DFT results

## V2S (P4/nmm, No. 129)
r²SCAN+rVV10 results
formation enthalpy: -0.7 eV atom⁻¹

## MnTaP (Pnma, No. 62)
r2SCAN results
formation enthalpy: -0.8 eV atom⁻¹

## Mo2WSe2S4 (P3m1, No. 156)
r²SCAN+rVV10 results
formation enthalpy: -0.9 eV atom⁻¹

## CoAgF3 (R-3c, No. 167)
r²SCAN+U results
formation enthalpy: -1.9 eV atom⁻¹

## calcium ferrite-type magnesium aluminate (Pnma, No. 62)
r2SCAN results
formation enthalpy: -3.2 eV atom⁻¹
experiment: MgAl2O4 (spinel, Fd-3m): formation enthalpy = -2300.3 kJ/mol, or -3.4059 eV/atom (298 K, assessed for consistency with phase equilibria)

## davanite (TiK2Si6O15)
r2SCAN results
formation enthalpy: -3.0 eV atom⁻¹

## MgCd2O3 (Cmc21)
r2SCAN results
formation enthalpy: -1.7 eV atom⁻¹

## tetragonal silver tetraiodomercurate
r²SCAN+rVV10 results
formation enthalpy: -0.3 eV atom⁻¹